{"formula": "HfPdAgAl (110) surface", "sg": "F-43m, no. 216", "case": "13.6 Å thick", "xc": "optB86b-vdW", "remark": "doubtful: it includes the strain energy of another functional's geometry", "surface energy [J m-2]": 1.65}
{"formula": "La3Al2Sn2", "sg": "Immm", "case": "(100) surface, 8.8 Å film", "xc": "r²SCAN", "surface energy [J m-2]": 1.01}
{"formula": "NiAgCu2Al6 (11-20) surface", "sg": "P3m1, no. 156", "case": "4.1 Å thick", "xc": "r2SCAN+rVV10", "surface energy [J m-2]": 1.37}
{"formula": "VRh (100) surface", "sg": "Cmmm, no. 65", "case": "17.3 Å thick", "xc": "r2SCAN+SOC", "surface energy [J m-2]": 3.12}